MACE-MPA-0+D3(BJ) (machine-learned potential) gives a neutral Ge-site vacancy in Lu2Ge2O7 (lutetium pyrogermanate) (space group C2/m, monoclinic) (33-atom cell, from the pure elements) an energy of formation of 11.93 eV. PET-MAD-S 1.6 (machine-learned potential) predicts that a neutral S-site vacancy (site 6 of 7) in Mg4Zn4S7Se (space group Pm, monoclinic) (32-atom cell, from the pure elements) has an energy of formation of 4.53 eV. BEEF-vdW gives a neutral O-site vacancy in a sheet of ReOF2 (32-atom cell, from the pure elements) (remark: doubtful: it includes the strain energy of another functional's geometry) an energy of formation of 3.64 eV. DFT-PBEsol gives a neutral Al-site vacancy (site 2 of 4) in Ga3Al4As2Sb5 (space group P1, triclinic) (28-atom cell, from the pure elements) an energy of formation of 2.14 eV.